Calculated properties

Q: What does MS1 give for Ba₂AgCu in P4/mmm?
A: The ΔE_f is -0.1 eV per atom.

Task: estimate the r²SCAN result for ordered Sr₀.₂₅Ca₀.₇₅Te₀.₇₅S₀.₂₅ in Amm2.
Answer: ΔE_f -2.0 eV per atom

Q: What does PET-MAD-S 1.6 (machine-learned potential) give for SrAgIn₂Ge in I4mm?
A: The ΔE_f is -0.4 eV per atom.

Q: What does rev-vdW-DF2 give for LaYMn2Ru2P4 in C222 (remark: doubtful: it includes the strain energy of another functional's geometry)?
A: The ΔE_f is -1.0 eV per atom.

Task: estimate the r²SCAN result for LaSi₂Al₂ in I4/mmm.
Answer: ΔE_f -0.4 eV per atom

Task: estimate the PET-MAD-S 1.6 (machine-learned potential) result for ordered IrBiSe₀.₅S₀.₅ in P2₁.
Answer: ΔE_f -0.3 eV per atom

Q: What does PBEsol give for Ti₂SiC in R3m?
A: The ΔE_f is -0.9 eV per atom.

Task: estimate the r2SCAN+SOC result for ordered Zn₀.₇₅Hg₀.₂₅S₀.₇₅Se₀.₂₅ in Amm2.
Answer: ΔE_f -0.8 eV per atom

Q: What does PBEsol give for In2AlN2As in P3m1?
A: The ΔE_f is -0.2 eV per atom.

Q: What does r2SCAN+D3(BJ) give for HfZrO in P3m1?
A: The ΔE_f is -1.9 eV per atom.

Q: What does LDA give for BaMgCu₂Al₂ in P3̄m1?
A: The ΔE_f is -0.2 eV per atom.

Task: estimate the OFR2 result for Ta₂WN₃ in P6̄2c.
Answer: ΔE_f -1.0 eV per atom

Task: estimate the SevenNet-l3i5 (machine-learned potential) result for Ba₃Hf₂PbO₉ in P3̄m1.
Answer: ΔE_f -2.8 eV per atom

Task: estimate the r2SCAN+rVV10 result for YIr₄In in F4̄3m.
Answer: ΔE_f -0.4 eV per atom

Task: estimate the PBEsol result for ordered Ta₀.₅Nb₀.₅Ru₂Co in I4/mmm.
Answer: ΔE_f -0.2 eV per atom

Task: estimate the r2SCAN+SOC result for ordered PtSi₀.₅Ge₀.₅ in Pmc2₁.
Answer: ΔE_f -0.5 eV per atom